Crystal	System	Functional	Remark	Base-10 logarithm of the uptake rate on Cu(111) relative to SiO2 at 150 °C
bare Cu(111) as against amorphous SiO2 with 4.1 × 10¹⁴ OH/cm²	initial uptake of bis(cyclopentadienyl)cobalt after the inhibitor acetic acid (100 Pa; a layer with a one-molecule gap in each cell wherever it stays), gas-phase precursor at a pressure of 10 Pa	transition-state theory on rev-vdW-DF2//r²SCAN+rVV10 (no better than guessing on published processes)	this method missed its lab check on sticking probabilities; first steps on ideal surfaces, not a film's selectivity; one patch of a glass that a learned potential made; the slab has a lower form; this approach missed its lab check on selectivity; uptake on Cu(111) is rough	-3.7